Q: What does HSE give for O_i near the SiO2/4H-SiC interface, polar (0001) and (000-1) faces (2.2 Å into the 4H-SiC from interface 2, the C face, (000-1), of 4H-SiC against SiO2, bonded to 3 Si at charge +2, bonded to 1 C + 2 Si at charge -2) (remark: one site in one model; includes a wider rearrangement of the stack; involves a charge that breaks a bond of the interface's own; the defect moves or rebonds away from this site; its depth differs with its charge; this method missed its lab check)?
A: The effective Hubbard correlation energy U of the defect at charge +1 is 0.76 eV and the effective Hubbard correlation energy U of the defect at charge 0 is 1.31 eV.

Q: What does r²SCAN give for interstitial oxygen near the interface between amorphous HfO2 and the underlying amorphous InGaZn4O7 (site in a-InGaZn4O7 at 0.5 Å from interface no. 1, bound to 2 O in the +2 state and to 2 Hf plus 1 Zn in the -2 state) (remark: one site in one model; includes a wider rearrangement of the stack; the defect moves or rebonds away from this site; the same calculation in HSE06 missed its lab check)?
A: The effective Hubbard correlation energy U of the defect at charge -1 is -0.03 eV.

Q: What does r²SCAN give for N-vacancy defect near the interface between Si3N4 and GaN(1-100) (3.4 Å deep in GaN, measured from interface 2, 4-fold coordinated by Ga) (remark: one site in one model; the same calculation in HSE06 missed its lab check)?
A: The effective Hubbard correlation energy U of the defect at charge 0 is 0.20 eV.

Task: estimate the TASK result for interstitial O near the interface of monoclinic HfO2(001) on amorphous SiO2 (0.1 Å into the monoclinic HfO2 from interface 1, bonded to 1 O at charge +2, bonded to 2 Si at charge -2) (remark: one site in one model; includes a wider rearrangement of the stack; the defect moves or rebonds away from this site; not converged with the cell's size; its depth differs with its charge; the same calculation in HSE06 missed its lab check).
Answer: effective Hubbard correlation energy U of the defect at charge +1 -1.72 eV, effective Hubbard correlation energy U of the defect at charge 0 -0.72 eV and effective Hubbard correlation energy U of the defect at charge -1 1.53 eV

Task: estimate the HSE result for near-interface V_Ga, fully strained (pseudomorphic) Al0.25Ga0.75N on GaN(0001) (interface 2: N-polar GaN(000-1) against Al0.25Ga0.75N, site 1.6 Å into GaN with 4 N neighbours) (remark: one site in one model; this method missed its lab check).
Answer: effective Hubbard correlation energy U of the defect at charge -1 0.48 eV and effective Hubbard correlation energy U of the defect at charge -2 0.41 eV

Q: What does HSE give for V_O near the interfaces of SiO2 on polar-terminated Al0.25Ga0.75N (N-face (000-1) Al0.25Ga0.75N/a-SiO2 interface 2, site 4.1 Å into the SiO2, bonded to 2 Si) (remark: one site in one model; this method missed its lab check)?
A: The effective Hubbard correlation energy U of the defect at charge +1 is -0.20 eV.

Q: What does r²SCAN give for a Si monovacancy near the interface between SiO2 and Si(111) (Δz = 1.5 Å into Si from interface 2, site with coordination 4 (all Si)) (remark: one site in one model; the defect moves or rebonds away from this site; includes a wider rearrangement of the stack; the same calculation in HSE06 missed its lab check)?
A: The effective Hubbard correlation energy U of the defect at charge +1 is 0.39 eV.

Q: What does r²SCAN give for near-interface V_Ga, fully strained (pseudomorphic) Al0.5Ga0.5N on GaN(0001) (Al0.5Ga0.5N side, 4.1 Å from interface 1, adjacent GaN (0001) with Ga polarity, 4 N bonded site) (remark: one site in one model; the defect moves or rebonds away from this site; a broken-symmetry spin state; the same calculation in HSE06 missed its lab check)?
A: The effective Hubbard correlation energy U of the defect at charge +2 is -1.04 eV and the effective Hubbard correlation energy U of the defect at charge +1 is 0.62 eV.

Q: What does TASK give for interstitial B near the interface of HfO2/SiO2 on Si(001) (model 2) (0.0 Å into the amorphous SiO2 from interface 3, the second interface of SiO2 with HfO2, bonded to 2 O at charge +3, bonded to 2 Hf + 1 O at charge -1) (remark: one site in one model; includes a wider rearrangement of the stack; the defect moves or rebonds away from this site; not converged with the cell's size; its depth differs with its charge; the same calculation in HSE06 missed its lab check)?
A: The effective Hubbard correlation energy U of the defect at charge +2 is -1.15 eV, the effective Hubbard correlation energy U of the defect at charge +1 is 4.07 eV and the effective Hubbard correlation energy U of the defect at charge 0 is -1.41 eV.